r2SCAN gives S at the coincidence-site-lattice interface Rh(111)/bcc Ta(110) (solute coverage 1 atom per 0.75 nm², 6:5 coincidence cell, 19.5° rotation, Ta strained -0.4% and -2.4%) (remark: not checked against measurements; an idealized interface, with no sites tried inside the Ta; the host has moments that may be an artifact; the conductor would break within itself first) an energy change on moving the solute from a substitutional site in bulk rhodium to the tantalum fracture surface (negative if bound) of -4.64 eV. r2SCAN-D4/SMD//B3LYP-D4 gives the aqueous cleavage of the Si-Cl bond of Si(OSiH3)2(OH)-Cl (a cluster model of SiO2 with leftover Cl) by HF (3 added explicit waters, c(etchant) = 1 mol/L, along the associative path) (remark: this method missed its lab check) a relative Gibbs energy of the pre-reactive complex (25 °C, separated reactants as zero) of 17.8 kJ/mol, a Gibbs free energy of the first transition state (Si-F bond formation and 2 H transfers) relative to the separated reactants at 25 °C of 40.5 kJ/mol, a free energy of the adduct intermediate relative to the isolated reactants at 25 °C of 20.3 kJ/mol and a Gibbs free energy of the product complex relative to the separated reactants at 25 °C of -31.0 kJ/mol.